DFT results

an isolated pair of neutral Be and Te atoms, lowest electronic state found, relative to the separate atoms / scalar-relativistic Hartree-Fock (remark: not checked against measurements) / interaction energy (1.5 Å apart) 5.572 eV / interaction energy (1.6 Å apart) 2.974 eV / interaction energy (1.8 Å apart) 0.195 eV / interaction energy (2 Å apart) -0.841 eV
aqueous-phase reaction of two molecules of HF with the low-k SiCOH model cluster Si(OSiH3)2(CH3)–OSiH3 that breaks the Si–O bond, 3 more waters included explicitly, 1 mol dm⁻³ etchant with its components already associated, proceeds directly with no adduct / ωB97M-V/C-PCM//B3LYP-D4 (remark: this method missed its lab check) / Gibbs energy barrier at 25 °C (largest rise from the reactants or any minimum reached first) 89.7 kJ/mol / log10 of the Eyring rate per bond in s⁻¹ (25 °C, 1 mol/L of preassociated etchant) -2.9
an O vacancy with added 2 H near the interface of amorphous SiO2 on amorphous InGaZnO4 (model 2), 0.5 Å into the amorphous SiO2 from interface 2 / HSE06 (remark: one site in one model; shallow levels aren't counted; the passivant doesn't stay bonded at the defect; includes a wider rearrangement of the stack) / stable charge with the Fermi level at the VBM of amorphous InGaZnO4 4 e / stable charge with the Fermi level at the CBM of amorphous InGaZnO4 2 e
the gas-phase dissociative electron attachment e⁻ + SnMe(vinyl) → Sn(vinyl) + CH3⁻ / PBE0-D3(BJ)//ωB97X-D3(BJ) (remark: not checked against measurements) / thermochemical threshold energy at 0 K 2.40 eV
amorphous ternary oxide containing gallium and zinc in a mole ratio of 2 to 1, Zn atom (neighbours O at 1.93, 1.96, 1.96 and 2.00 Å; H at 1.71 Å; nearest metal Ga at 2.88 Å; 1.71 Å from the defect) at interstitial H (charge 0; as H on metal; nearest metals Zn at 1.7 Å, Ga at 1.9 Å, Ga at 2.6 Å, Zn at 2.8 Å and Ga at 3.4 Å) / HSE06 on r²SCAN geometries (remark: a learned potential made the glass; the structure isn't a minimum in HSE06; the isotropic part lacks core polarization; this form is never the stable one in HSE06) / isotropic ⁶⁷Zn hyperfine coupling -41.8 MHz / principal ⁶⁷Zn hyperfine value (smallest in size) -21.8 MHz / principal ⁶⁷Zn hyperfine value (middle in size) -44.8 MHz / principal ⁶⁷Zn hyperfine value (largest in size) -58.9 MHz
RuSn2 in I4/mcm, no. 140, after r2SCAN structural relaxation / r²SCAN+SOC + Boltzmann transport with a constant mean free path (remark: the same calculation in r2SCAN missed its lab check; a component's sign depends on the scattering that is assumed) / ordinary weak-field Hall coefficient at 295 K (negative if electron-like) (field along a) 1.74 ×10⁻¹⁰ m³/C / ordinary weak-field Hall coefficient at 295 K (negative if electron-like) (field along c) 1.38 ×10⁻¹⁰ m³/C / ordinary weak-field Hall coefficient at 295 K (negative if electron-like) (averaged over directions) 1.62 ×10⁻¹⁰ m³/C
substitutional O at a site 1.8 Å below the Ir(100) surface, optimized geometry has O off its nominal site / RPBE on rescaled rev-vdW-DF2 geometries (remark: the same calculation in rev-vdW-DF2 missed its lab check on pure metals; the real surface reconstructs, unlike this one; metastable, as the impurity lies over 1 eV lower away from the site) / substitution energy (O taken from gaseous H2O minus H2, Ir returned to solid Ir) 4.44 eV / segregation energy (from the like site 3.8 Å deep, negative if this site is favored) -0.14 eV
iridium monosilicide (IrSi) in Pnma, no. 62, free-standing 0.63 nm thick (001) film, 8 atomic planes, both surfaces ending in Si 0.89 Å above the adjacent Ir plane as cut / PBEsol on rescaled r²SCAN geometries (remark: this method missed its lab check on elements' work functions) / work function 4.96 eV
fluorinated wz-ZnO(10-10) (11.9 F/nm²) with adsorbed W(CO)6, coverage 0.75 × 10¹⁴ cm⁻², molecular state / r²SCAN+rVV10 (remark: the surface is metastable, as it has a lower form) / shortest nonbonded distance from adsorbate O to surface Zn 2.89 Å / largest change in W-C bond length on adsorption -0.020 Å
InSe monolayer, free-standing, with one top-side Se point vacancy and one W atom / HSE06+rVV10 on r²SCAN+rVV10 geometries (remark: the same calculation in r2SCAN+rVV10 missed its lab check; may not be converged; the highest hop lies on one face, not in the crossing) / energy relative to the free atom (at the transition state for passing through) -1.64 eV / energy relative to an adatom on the pristine sheet (at the transition state for passing through) -0.42 eV
fluorine-passivated β-Ga2O3(010) with 11.6 fluorine atoms per nm², ligand transfer F* + Sn(acac)2 → acac* + SnF(acac), which hands acac to a top Ga atom (originally bonded to 3 F and 2 O), simulation cell with a 1.37 nm² cross-section parallel to the surface / r²SCAN+rVV10 (remark: not checked against measurements; the surface is metastable, as it has a lower form) / reaction energy (from the separated reactants to the separated products) -1.13 eV / reaction energy (from the separated reactants to the separated products, in the surface's lowest form found) -1.29 eV
TiN(111), with a full layer of O in the places of the next N, and H on one O in three, reaction O-H* + Ru(chd)(CO)3 → O-Ru(CO)3(chd·H)* (Ru(chd)(CO)3 = tricarbonyl(1,3-cyclohexadiene)ruthenium), 0.93 nm² cell, gas at 10 Pa / transition-state theory on optB88-vdW//r²SCAN+rVV10 (remark: r2SCAN+rVV10 missed its lab check on sticking probabilities; with estimated vibrations) / log10 of the rate constant of the reaction from the adsorbed state in s⁻¹ (250 °C) -5.2
a-SiO2 with a surface OH coverage of 4.1 per nm², reaction O-H* + Ru(EtCp)2 → O-Ru(EtCp)* + EtCpH (Ru(EtCp)2 = bis(ethylcyclopentadienyl)ruthenium) at a full inhibitor layer of acetic acid (bound by AcOH + OH* → C2H3O2* + H2O; 3.4 per nm²), less one molecule per cell,, cell footprint 1.45 nm² / r²SCAN+rVV10 (remark: not checked against measurements; one patch of a glass that a learned potential made; the slab has a lower form) / transition-state energy (relative to the separated reactants) 1.22 eV / activation barrier (from the adsorbed state) 1.97 eV / reaction energy (from the separated reactants to the adsorbed products) 0.47 eV / reaction energy (from the separated reactants to the separated products) 1.79 eV
substitutional N at the O site in a-InGaZnO with In:Ga:Zn = 5:1:6, in place of an O atom that was bonded to four Zn atoms at 1.91, 1.93, 1.94 and 1.98 Å / HSE06 (remark: a learned potential made the glass; not checked against measurements, and a related check on crystals missed; one site in one model) / reaction energy of filling the O vacancy (negative if favourable) (from ½N2, charge 0 when empty and -1 when filled, Fermi level at the conduction band minimum) 0.84 eV / reaction energy of filling the O vacancy (negative if favourable) (from ½N2, charge +2 when empty and -1 when filled, Fermi level at the conduction band minimum) 0.66 eV
amorphous multicomponent oxide with In, Ga and Zn cations in a mole ratio of 1:1:4, Ga atom (with a share of the trapped electrons; neighbours O at 1.86, 1.88 and 1.93 Å; nearest metal Zn at 2.65 Å; 1.47 Å from the defect) at an O vacancy (charge 0; the missing O was bonded to 1 Ga and 2 Zn; nearest metals Ga at 1.5 Å, Zn at 1.7 Å, Zn at 1.7 Å, Zn at 3.4 Å and Zn at 3.4 Å) / r2SCAN (remark: such values missed their lab check; a learned potential made the glass) / quadrupole coupling C_Q of ⁷¹Ga -11.8 MHz / field-gradient asymmetry η 0.75
a-InGaZnO4 (low density, 5.53 g/cc), O atom (bonded to 1 Ga and 2 Zn; 3.23 Å from the defect) at an O vacancy (charge +2; the missing O was bonded to 1 In, 1 Ga and 1 Zn; nearest metals Ga at 1.8 Å, Zn at 1.8 Å, In at 2.2 Å, Zn at 2.8 Å and Zn at 3.3 Å) / HSE06 on r²SCAN geometries (remark: such values missed their lab check; a learned potential made the glass) / quadrupole coupling C_Q of ¹⁷O 4.74 MHz
free pair of neutral argon and molybdenum atoms, classical trajectories on the repulsive branch of the lowest potential curve found, at the stated c.m. energy / scalar-relativistic Hartree-Fock (remark: not checked against measurements) / momentum-transfer cross section (at 100 eV) 4.24 Å² / momentum-transfer cross section (at 300 eV) 2.49 Å² / momentum-transfer cross section (at 1000 eV) 1.26 Å² / momentum-transfer cross section (at 3000 eV) 0.607 Å²
gas-phase reaction [Rh(CO)4]2 → 2 Rh(CO)4 / a collision-limit estimate on ωB97M(2)//PBE0-D3(BJ) (remark: not checked against measurements; far from the other functionals; the dimer is a loose pair) / log10 of an upper bound on the high-pressure rate constant in s⁻¹ (200 °C) -1.9 / log10 of an upper bound on the high-pressure rate constant in s⁻¹ (300 °C) 2.0 / log10 of an upper bound on the high-pressure rate constant in s⁻¹ (400 °C) 4.7
hydroxylated monoclinic ZrO2(-111) with 4.5 bridging OH nm⁻², tricarbonyl(1,3-cyclohexadiene)ruthenium adsorbed, 1.33 nm² slab cell, gas phase at 10 Pa / transition-state theory on HSE06-D3(BJ)//r²SCAN+rVV10 (remark: not checked against measurements) / log10 of the equilibrium fractional coverage by the intact molecule, ignoring reactions (250 °C) -5.6
tmm adsorbed on Al-terminated RuAl(100), tmm: trimethylenemethane / rev-vdW-DF2 (remark: this method missed its lab check) / formation energy (against CH4(g) and H2(g)) 2.56 eV
gaseous IrOF, name: fluorooxoiridium / ωB97X-D3(BJ) / harmonic wavenumber (mode 1 of 4 in ascending order) 94 cm-1 / harmonic wavenumber (mode 2 of 4 in ascending order) 98 cm-1 / harmonic wavenumber (mode 3 of 4 in ascending order) 742 cm-1 / harmonic wavenumber (mode 4 of 4 in ascending order) 1155 cm-1
gas-phase oxidative addition RhCp + H2 → RhH2Cp / PW6B95-D3(BJ) on a saddle from the learned potential OrbMol-v2 (remark: not checked against measurements; DFT didn't confirm this saddle) / transition-state electronic energy relative to the separated reactants (triplet path, step 1 of 2) -4.6 kJ/mol / transition-state electronic energy relative to the separated reactants (triplet path, step 2 of 2) -41.2 kJ/mol
amorphous Al2O3 surface at a coverage of 7.2 OH per nm², O atom (bonded to C, and to Al of the surface) of intact adsorbed acetone, areal coverage of 0.90 per square nanometer / PBEsol ΔSCF on r²SCAN+rVV10 geometries (remark: not checked against measurements; one small patch, and a learned potential made the glass; the surface is metastable, as it has a lower form; less sure, as electrons probably drifted into a level that the hole pulls down) / core-level O 1s binding-energy shift (relative to O bonded to C in gaseous acetone) 0.64 eV
the gas-phase dissociative electron attachment e⁻ + TaOF3 → TaF3⁻ + O / B2GP-PLYP-D3(BJ)//ωB97X-D3(BJ) (remark: not checked against measurements) / thermochemical threshold energy at 0 K 7.35 eV